Simulation summary

r2SCAN+SOC predicts that rhombohedral Y2Ga2Se (R-3m) has a ΔHf of -1.35 eV atom⁻¹.
PET-OMat-S (machine-learned potential) gives monoclinic ordered Ca2Ta0.5Nb0.5N3 (C2) a ΔHf of -1.26 eV atom⁻¹.